Simulation summary

According to PET-OMat-S (machine-learned potential), In4AlN3Sb2 (Imm2) (remark: without LO-TO splitting) has a highest Γ-point phonon frequency of 605 cm^-1.